When the unimolecular decomposition of CH₂BrI(g) to CH₂Br(g) and I(g) is calculated with r2SCAN-D4//ωB97X-D3(BJ) (remark: not checked against measurements), the bond dissociation energy at 0 K is 1.98 eV.
When the gas-phase dissociation SiH3(NCO) → SiH2(NCO) + H is calculated with r2SCAN-D4//ωB97X-D3(BJ) (remark: not checked against measurements), the bond dissociation energy at 0 K is 3.70 eV.
When the unimolecular decomposition of PO₂F(g) to PO₂(g) and F(g) is calculated with ωB97M-V//ωB97X-D3(BJ) (remark: not checked against measurements), the bond dissociation energy at 0 K is 5.15 eV.
We ran r2SCAN-D4//ωB97X-D3(BJ) on the gas-phase dissociation WO2(NMe2)2 → WO(NMe2)2 + O (remark: not checked against measurements) and found that its bond dissociation energy at 0 K is 7.44 eV.
We ran PBE0-D3(BJ)//ωB97X-D3(BJ) on the gas-phase dissociation Hf(NMe2)2(OiPr) → Hf(NMe2)(OiPr) + NMe2 (remark: not checked against measurements) and found that its bond dissociation energy at 0 K is 3.75 eV.
We ran r2SCAN-D4//ωB97X-D3(BJ) on the gas-phase dissociation AlF(OH)2 → Al(OH)2 + F (remark: not checked against measurements) and found that its bond dissociation energy at 0 K is 6.58 eV.
We ran r2SCAN-D4//ωB97X-D3(BJ) on the dissociation of gaseous Rh(PF₃)₃ into Rh(PF₃)₂ and PF₃ (remark: not checked against measurements) and found that its bond dissociation energy at 0 K is 1.52 eV.
We ran r2SCAN-D4//ωB97X-D3(BJ) on the gas-phase dissociation BCl2(NHtBu) → BCl(NHtBu) + Cl (remark: not checked against measurements) and found that its bond dissociation energy at 0 K is 4.94 eV.
When the unimolecular decomposition of MoOF(g) to MoO(g) and F(g) is calculated with B2GP-PLYP-D3(BJ)//ωB97X-D3(BJ) (remark: not checked against measurements), the bond dissociation energy at 0 K is 6.05 eV.
When the unimolecular decomposition of CFClBrI(g) to CFBrI(g) and Cl(g) is calculated with PBE0-D3(BJ)//ωB97X-D3(BJ) (remark: not checked against measurements), the bond dissociation energy at 0 K is 3.06 eV.
We ran PBE0-D3(BJ)//ωB97X-D3(BJ) on the unimolecular decomposition of SbBr₂(g) to SbBr(g) and Br(g) (remark: not checked against measurements) and found that its bond dissociation energy at 0 K is 2.72 eV.
We ran B2GP-PLYP-D3(BJ)//ωB97X-D3(BJ) on the gas-phase dissociation GeCl2(NMe2)2 → GeCl(NMe2)2 + Cl (remark: not checked against measurements) and found that its bond dissociation energy at 0 K is 4.05 eV.
We ran PBE0-D3(BJ)//ωB97X-D3(BJ) on the dissociation of gaseous NbO(NH₂)₃ into NbO(NH₂)₂ and NH₂ (remark: not checked against measurements; a structure keeps a stray imaginary mode) and found that its bond dissociation energy at 0 K is 3.93 eV.
When the gas-phase dissociation AlCl2(NMe2) → AlCl2 + NMe2 is calculated with ωB97M-V//ωB97X-D3(BJ) (remark: not checked against measurements), the bond dissociation energy at 0 K is 4.05 eV.
We ran PBE0-D3(BJ)//ωB97X-D3(BJ) on the gas-phase dissociation AlCl(SMe) → Al(SMe) + Cl (remark: not checked against measurements) and found that its bond dissociation energy at 0 K is 3.44 eV.
We ran r2SCAN-D4//ωB97X-D3(BJ) on the gas-phase dissociation IrF3Cl → IrF3 + Cl (remark: not checked against measurements) and found that its bond dissociation energy at 0 K is 3.35 eV.
We ran B2GP-PLYP-D3(BJ)//ωB97X-D3(BJ) on the gas-phase dissociation AlH3(PMe3) → AlH3 + PMe3 (remark: not checked against measurements) and found that its bond dissociation energy at 0 K is 1.13 eV.
When the gas-phase dissociation MnCp(NH2) → Mn(NH2) + Cp is calculated with ωB97M-V//ωB97X-D3(BJ) (remark: not checked against measurements; a ground state's spin is unsure), the bond dissociation energy at 0 K is 3.49 eV.
We ran B2GP-PLYP-D3(BJ)//ωB97X-D3(BJ) on the gas-phase dissociation AlH2(NHtBu) → AlH2 + NHtBu (remark: not checked against measurements) and found that its bond dissociation energy at 0 K is 4.37 eV.
We ran PBE0-D3(BJ)//ωB97X-D3(BJ) on the gas-phase dissociation MoCl5(NHMe2) → MoCl4(NHMe2) + Cl (remark: not checked against measurements) and found that its bond dissociation energy at 0 K is 1.79 eV.
We ran r2SCAN-D4//ωB97X-D3(BJ) on the gas-phase dissociation ZnEt(OiPr) → ZnEt + OiPr (remark: not checked against measurements) and found that its bond dissociation energy at 0 K is 3.59 eV.
When the gas-phase dissociation Ir(CO)(PMe3) → Ir(CO) + PMe3 is calculated with PBE0-D3(BJ)//ωB97X-D3(BJ) (remark: not checked against measurements), the bond dissociation energy at 0 K is 2.42 eV.
When the unimolecular decomposition of SO(OH)(g) to S(OH)(g) and O(g) is calculated with ωB97M-V//ωB97X-D3(BJ) (remark: not checked against measurements), the bond dissociation energy at 0 K is 4.95 eV.
We ran r2SCAN-D4//ωB97X-D3(BJ) on the gas-phase dissociation MgCl(SMe) → MgCl + SMe (remark: not checked against measurements) and found that its bond dissociation energy at 0 K is 3.01 eV.
When the gas-phase dissociation IrCl2Br → IrClBr + Cl is calculated with r2SCAN-D4//ωB97X-D3(BJ) (remark: not checked against measurements), the bond dissociation energy at 0 K is 2.78 eV.
When the gas-phase dissociation La(OMe)3 → La(OMe)2 + OCH3 is calculated with PBE0-D3(BJ)//ωB97X-D3(BJ) (remark: not checked against measurements), the bond dissociation energy at 0 K is 4.39 eV.
We ran B2GP-PLYP-D3(BJ)//ωB97X-D3(BJ) on the unimolecular decomposition of PClBr₂(g) to PBr₂(g) and Cl(g) (remark: not checked against measurements) and found that its bond dissociation energy at 0 K is 3.13 eV.
We ran r2SCAN-D4//ωB97X-D3(BJ) on the gas-phase dissociation InH2(OSiMe3) → InH2 + OSiMe3 (remark: not checked against measurements) and found that its bond dissociation energy at 0 K is 3.91 eV.
We ran r2SCAN-D4//ωB97X-D3(BJ) on the gas-phase dissociation TeS → Te + S (remark: not checked against measurements) and found that its bond dissociation energy at 0 K is 3.52 eV.
When the gas-phase dissociation GaMeI → GaMe + I is calculated with PBE0-D3(BJ)//ωB97X-D3(BJ) (remark: not checked against measurements), the bond dissociation energy at 0 K is 1.87 eV.
When the gas-phase dissociation ZrMe4 → ZrMe3 + CH3 is calculated with CCSD(T)//ωB97X-D3(BJ) (remark: not checked against measurements), the bond dissociation energy at 0 K is 3.22 eV.
We ran CCSD(T)//ωB97X-D3(BJ) on the gas-phase dissociation nHexNH2 → CH3CH2CH2CH2CH2CHNH2 + H (parent molecule: hexylamine) (remark: not checked against measurements) and found that its bond dissociation energy at 0 K is 3.92 eV.